first transition state in the aqueous cleavage of the Si-Si bond of SiH(SiH3)F-SiH3 (a cluster model of silicon) by water (helped by H3PO4), 3 further explicit waters, etchant at 1 mol/L, associative path; at this point: Si-O forms and H transfer; ωB97M-V/SMD//B3LYP-D4; Si(central)–Si(leaving) Wiberg index 0.96; IAO charge on the central Si atom 0.74 e; net atomic charge of the leaving Si from IAO population analysis 0.35 e; Si-O WBO (bond being formed) 0.30
Sb-doped ZnTe (F-43m, 6.25% of Te sites substituted, 1.1×10²¹ cm⁻³), periodic dopant array, charge state q = 0, cell fixed to the undoped r2SCAN+rVV10 lattice, no SOC; LAK on r2SCAN geometries (remark: not checked against measurements); number of valence-band holes per acceptor 1
O vacancy with added H and NH2 near the interface of SiO2 on Si(001) (model 2), in the silicon, 0.8 Å away from interface 1; hybrid DFT (HSE06) (remark: one site in one model); net spin moment, q = 0 0.00 μB
luzonite Ga₀.₇₅Al₀.₂₅As (#215), O interstitial, atomically ordered alloy, each species in equilibrium with its pure elemental phase; hybrid DFT (HSE06) (remark: a lower state may be missing; not checked against measurements); defect formation energy at mid-gap -1.39 eV; energetically most favorable charge state, Fermi level halfway between VBM and CBM 0.00 e; E_f(q = 0, EF = E_VBM) -1.39 eV; E_f(q = -2, EF = E_VBM) 1.50 eV